First-principles data

the gas-phase dissociation TiCl4(thf)⁺ → TiCl4 + THF⁺, thf: tetrahydrofuran by ωB97M-V//ωB97X-D3(BJ) (remark: not checked against measurements) => dissociation energy at 0 K 0.34 eV
gas-phase dissociation Y(NH2)(OEt)2⁺ → Y(OEt)2 + NH2⁺ by ωB97M-V//ωB97X-D3(BJ) (remark: not checked against measurements) => dissociation energy at 0 K 7.23 eV